DFT results

We ran r2SCAN+rVV10 on NaLuOsH6 [F-43m, no. 216] and found that its net magnetic moment μ is 0.00 μB/atom.
When BaAlO(BO3) [P3, no. 143] is calculated with DFT (PBEsol), the net magnetic moment μ is 0.00 μB/atom.
When GeF3 [P21/c] is calculated with r2SCAN meta-GGA, the net magnetic moment μ is 0.00 μB/atom.
When Ge2TeSe [R3m, no. 160] is calculated with r2SCAN+rVV10, the net magnetic moment μ is 0.00 μB/atom.
When CsNaAc2O4 [P-6m2, no. 187] is calculated with r2SCAN meta-GGA, the net magnetic moment μ is 0.00 μB/atom.
When GeSiO4 [I41md, no. 109] is calculated with r2SCAN meta-GGA, the net magnetic moment μ is 0.00 μB/atom.
When Ca3Ni7B2 [R-3m, no. 166] is calculated with r2SCAN meta-GGA, the net magnetic moment μ is 0.00 μB/atom.
When InBi [I4/mmm, no. 139] is calculated with r2SCAN+rVV10, the net magnetic moment μ is 0.00 μB/atom.
We ran r2SCAN meta-GGA on ternary skutterudite Ge3Ir2S3 and found that its net magnetic moment μ is 0.00 μB/atom.
We ran r2SCAN meta-GGA on CuZnSeBr [P3m1, no. 156] and found that its net magnetic moment μ is 0.00 μB/atom.
When KTa3S6 [P-62m, no. 189] is calculated with r2SCAN+rVV10, the net magnetic moment μ is 0.05 μB/atom.
We ran r2SCAN meta-GGA on BeTiO3 [Cc, no. 9] and found that its net magnetic moment μ is 0.00 μB/atom.
We ran r2SCAN meta-GGA on La4InAl3 [Amm2, no. 38] and found that its net magnetic moment μ is 0.00 μB/atom.
We ran DFT (PBE) on CsBa2Au3 [P-3m1, no. 164] and found that its net magnetic moment μ is 0.00 μB/atom.
When CaCuZnP2 [P2/m, no. 10] is calculated with r2SCAN+rVV10, the net magnetic moment μ is 0.00 μB/atom.
When NaGe2HO [P-3m1, no. 164] is calculated with r2SCAN+rVV10, the net magnetic moment μ is 0.00 μB/atom.